Computed values

| Compound | Space group | Theory | Result |
|---|---|---|---|
| Ti3CaSr2O9 | Fmm2, no. 42 | HSE | calculated band gap 3.58 eV |
| C7H12AgNO3S | C2, no. 5 | r²SCAN+rVV10 shifted to the HSE06 gap | onset of direct absorption at 1 per μm 4.64 eV; calculated onset above band gap 0.03 eV; onset of direct absorption at 10 per μm 5.69 eV; direct absorption at 589 nm 0.00 per μm; efficiency of an ideal solar cell 0.5 μm thick by direct absorption 0.0 % |
| AuAsSe | Cm, no. 8 | r²SCAN+rVV10 | width of hyperbolic range 0.01 eV; mean interband ε2 from 800 to 2500 nm 18 |
| Ca6InO8 | Fm-3m | r²SCAN | bulk modulus 105 GPa |
| TlInAl2Br8 | R-3 | r²SCAN+rVV10 | nearest neighbours (Al–Br) 2.29 Å; nearest neighbours (In–Br) 3.33 Å; nearest neighbours (Tl–Br) 3.55 Å |
| ThSO6H2 | Pnma, no. 62 | r²SCAN | bulk over shear modulus 1.90; longitudinal sound speed 4.36 km/s; transverse sound speed 2.42 km/s; mean sound speed 2.70 km/s; Debye temperature 345 K; minimum lattice thermal conductivity 0.94 W/(m K) |
| Sn2Cu4Y3Si2 | Immm, no. 71 | r²SCAN | interband ε2 (0.5 eV) 31; interband ε2 (0.75 eV) 20; interband ε2 (1 eV) 18; interband ε2 (1.25 eV) 23; interband ε2 (1.5 eV) 23; interband ε2 (2 eV) 20 |
| Tl2SrTe2O6 | C2/m, no. 12 | r²SCAN+rVV10 shifted to the HSE06 gap | refractive index at 589 nm (at 29° from c) 2.11; refractive index at 589 nm (along b) 2.23; refractive index at 589 nm (at 50° from a) 2.27 |
| Sr2CaMg | Imm2 | r²SCAN | nearest neighbours (Ca–Mg) 3.40 Å; nearest neighbours (Sr–Mg) 3.59 Å |
| Rh2Co3 | C2/m, no. 12 | r²SCAN | electrons per atom (filled shells, Co 3d) 7.6; band centre from the Fermi level (filled shells, Co 3d) -2.94 eV; electrons per atom (filled shells, Rh 4d) 8.4; band centre from the Fermi level (filled shells, Rh 4d) -3.10 eV |
| AlCu2BSe4 | I-4, no. 82 | r²SCAN | mean Bader basin volume (Cu) 14.9 Å³; mean Bader basin volume (Al) 6.3 Å³; mean Bader basin volume (B) 7.1 Å³; mean Bader basin volume (Se) 27.6 Å³ |
| Zr2CoB6 | Pbam | r²SCAN | log moment slope with log volume 3.53; hydrostatic bulk modulus 232 GPa |
| AlGaZnZr | Pmmm, no. 47 | r²SCAN | interband ε2 (3 eV) 22; interband ε2 (5 eV) 14 |
| Ga6AuRu5 | Immm, no. 71 | r²SCAN | reflectance (450 nm) 43 %; reflectance (550 nm) 46 %; reflectance (633 nm) 44 %; reflectance (650 nm) 44 % |
| PtNiO4 | Cmmm, no. 65 | r²SCAN+U | field gradient Vzz (Ni) 0.24 ×10²¹ V/m²; field gradient's asymmetry (Ni) 0.41; quadrupole coupling size (Ni) 0.931 MHz; highest NQR line (Ni) 0.478 MHz |
| Sc6Zn2Ga | Immm | r²SCAN | interband ε2 (3 eV) 8.3; interband ε2 (5 eV) 6.6 |
| CoHfSc2 | Pnma, no. 62 | r²SCAN | electrons per atom (filled shells, Sc 3d) 1.8; band centre from the Fermi level (filled shells, Sc 3d) -1.48 eV; electrons per atom (filled shells, Hf 5d) 3.2; band centre from the Fermi level (filled shells, Hf 5d) -1.72 eV; electrons per atom (filled shells, Co 3d) 8.0; band centre from the Fermi level (filled shells, Co 3d) -1.91 eV |
| PaKCs2S4 | P2/m, no. 10 | r²SCAN+rVV10 shifted to the HSE06 gap | refractive index at long wavelengths 2.09; electronic permittivity 4.37; refractive index at 589 nm 2.20; birefringence at long wavelengths 0.182; birefringence at 589 nm 0.225; Abbe number 12 |
| Mg6PtAu2 | P-62m | r²SCAN | plasma frequency 6.42 eV; rms Fermi velocity 9.83 ×10⁵ m/s; resistivity times mean free path 12.0 ×10⁻¹⁶ Ω m²; lowest plasma frequency 5.64 eV; highest plasma frequency 6.78 eV; resistivity times mean free path along best axis 11.1 ×10⁻¹⁶ Ω m² |
| V4N3 | I4/mmm, no. 139 | r²SCAN | electrons per atom (filled shells, V 3d) 3.6; band centre from the Fermi level (filled shells, V 3d) -2.79 eV; electrons per atom (filled shells, N 2p) 4.2; band centre from the Fermi level (filled shells, N 2p) -5.98 eV |
| Pb3YbCa2Li3 | P-6m2, no. 187 | r²SCAN | field gradient Vzz (Ca) -0.66 ×10²¹ V/m²; field gradient's asymmetry (Ca) 0.01; quadrupole coupling size (Ca) 0.654 MHz; highest NQR line (Ca) 0.140 MHz |
| HfNb2Sn | P4/mmm | r²SCAN | mean Bader basin volume (Hf) 16.0 Å³; mean Bader basin volume (Nb) 19.0 Å³; mean Bader basin volume (Sn) 24.2 Å³ |
| TiLi2OS2 | P2_1/c, no. 14 | r²SCAN | energy of formation -1.93 eV per atom |
| FeMnTaGe | F-43m, no. 216 | r²SCAN | mean Bader charge (Ta) 1.01 e; mean Bader charge (Mn) -0.19 e; mean Bader charge (Fe) -0.45 e; mean Bader charge (Ge) -0.36 e |